| Formula | Space group | Theory | ΔE<sub>f</sub> [eV per atom] |
|---|---|---|---|
| Rb6O2Se | P31m | r2SCAN+rVV10 | -1.15 |
| Sr<sub>2</sub>Ge<sub>2</sub>Si | C2/m, no. 12 | r2SCAN | -0.53 |